| crystal | system | method | remark | number of unpaired electrons (q = +3) |
|---|---|---|---|---|
| ferroelectric orthorhombic hafnia | Li substitutional on Hf (Li<sub>Hf</sub>) | r²SCAN | the spin is unsure | 0.0 |